DFT results

r²SCAN+rVV10 predicts that a Ti-for-Zr substitution (Ti(Zr)) in Co4TaZr (F-43m) (1 in every 4 substituted) has a near-Fermi-level density of states (DOS, window half-width ≈ 0.4 eV) of 1.060 states/eV per atom, a spin polarization around the Fermi energy of -0.13 %, a net magnetic moment of the simulation cell (spin only) of 19.98 μB and a maximum local spin moment of 1.535 μB.
GGA-PBEsol gives Pt substituting for Li in Li4Ca2MgSi2N6 (C2/m) (1 in 12) a net magnetic moment of the simulation cell (spin only) of 1 μB and a maximum local spin moment of 0.254 μB.
r²SCAN+rVV10 gives a Zr-for-Ti substitution (Zr(Ti)) (12-fold site) in Ga2Ti6P (P-62m) (1 in every 18 substituted) (remark: doubtful: it includes the strain energy of another functional's geometry) a ΔE_sub of 0.55 eV.
GGA-PBEsol gives Au2MnMg (Fm-3m) a volume of 16.3 Å³/atom.